First-principles data

Task: estimate the DFT (r2SCAN) result for a (11-20)-oriented surface of VCoSi in P6_3mc, No. 186 (slab thickness = 3.9 Å).
Answer: mean nearest-neighbour distance 2.307 Å, vertical distance between the film's topmost and bottommost nuclei 2.499 Å and closest atom–atom distance 2.293 Å

Q: What does HSE06+D3 give for a 2D form of Ag2CdP2S6 in C2/c, No. 15 (2L)?
A: The mean nearest-neighbour distance is 2.164 Å, the thickness between the outermost atoms is 10.32 Å and the mean interlayer distance is 6.746 Å.

Task: estimate the DFT (r2SCAN) result for a (11-20)-oriented surface of TaW2MoP4 in P-6m2, No. 187 (slab thickness = 8.1 Å).
Answer: mean nearest-neighbour distance 2.422 Å, vertical distance between the film's topmost and bottommost nuclei 6.775 Å and closest atom–atom distance 2.366 Å

Task: estimate the DFT (r2SCAN) result for the (110) surface of CaMgAgGa in F-43m (12.2 Å film).
Answer: mean nearest-neighbour distance 2.915 Å, vertical distance between the film's topmost and bottommost nuclei 10.60 Å and closest atom–atom distance 2.868 Å

Task: estimate the DFT (r2SCAN) result for a (11-20)-oriented surface of BaPdZn2 in R3m, No. 160 (slab thickness = 6.6 Å).
Answer: mean nearest-neighbour distance 2.694 Å, vertical distance between the film's topmost and bottommost nuclei 5.085 Å and closest atom–atom distance 2.485 Å

Q: What does DFT (r2SCAN) give for a (101)-oriented surface of CaLa4Zn5 in P4/mmm, No. 123 (slab thickness = 10.8 Å)?
A: The mean nearest-neighbour distance is 3.082 Å, the vertical distance between the film's topmost and bottommost nuclei is 9.953 Å and the closest atom–atom distance is 2.772 Å.

Q: What does DFT-PBEsol give for a (001) film of Au2Ag3Zn6 (about 10 Å thick (on the ordered crystal's own axes), with Hg for the outermost Au)?
A: The mean nearest-neighbour distance is 2.691 Å, the thickness between the outermost atoms is 9.521 Å and the separation between a replacement atom and the closest atom in the rest of the thin film is 2.728 Å.

Task: estimate the DFT (r2SCAN) result for a (100)-oriented surface of CsPb2Cl5 in Immm, No. 71 (slab thickness = 8.7 Å).
Answer: mean nearest-neighbour distance 2.877 Å, vertical distance between the film's topmost and bottommost nuclei 7.790 Å and closest atom–atom distance 2.754 Å

Q: What does DFT-PBEsol give for a (10-10)-oriented surface of IrCo in P-3m1, No. 164 (slab thickness = 6.9 Å)?
A: The mean nearest-neighbour distance is 2.459 Å, the vertical distance between the film's topmost and bottommost nuclei is 5.141 Å and the closest atom–atom distance is 2.378 Å.

Q: What does DFT (r2SCAN) give for a (110)-oriented surface of Pt2Pd3Cu in P4/mmm, No. 123 (slab thickness = 5.8 Å)?
A: The mean nearest-neighbour distance is 2.637 Å, the vertical distance between the film's topmost and bottommost nuclei is 4.019 Å and the closest atom–atom distance is 2.533 Å.

Task: estimate the DFT (r2SCAN) result for a (101)-oriented surface of BaNiAuP in P4/nmm, No. 129 (slab thickness = 7.3 Å).
Answer: mean nearest-neighbour distance 2.579 Å, vertical distance between the film's topmost and bottommost nuclei 6.116 Å and closest atom–atom distance 2.143 Å

Task: estimate the DFT-PBEsol result for the (010) surface of TaCo6Al5 in Cmmm (12.2 Å film).
Answer: mean nearest-neighbour distance 2.433 Å, vertical distance between the film's topmost and bottommost nuclei 10.38 Å and closest atom–atom distance 2.385 Å

Task: estimate the DFT (r2SCAN) result for a (001)-oriented surface of α-Sr2CrO4 (slab thickness = 18.8 Å).
Answer: mean nearest-neighbour distance 2.104 Å, vertical distance between the film's topmost and bottommost nuclei 16.62 Å and closest atom–atom distance 1.893 Å

Q: What does DFT-PBEsol give for a (001)-oriented surface of TiPdP in Pnma, No. 62 (slab thickness = 14.6 Å)?
A: The mean nearest-neighbour distance is 2.430 Å, the vertical distance between the film's topmost and bottommost nuclei is 13.08 Å and the closest atom–atom distance is 2.346 Å.

Task: estimate the DFT (r2SCAN) result for a (11-20)-oriented surface of CsClF6 in R-3, No. 148 (slab thickness = 7.9 Å).
Answer: mean nearest-neighbour distance 1.940 Å, vertical distance between the film's topmost and bottommost nuclei 6.890 Å and closest atom–atom distance 1.729 Å

Task: estimate the hybrid DFT (HSE06) result for a (100)-oriented surface of Sr5SSe4 in I4/mmm, No. 139 (slab thickness = 6.5 Å).
Answer: mean nearest-neighbour distance 3.050 Å, vertical distance between the film's topmost and bottommost nuclei 4.432 Å and closest atom–atom distance 2.965 Å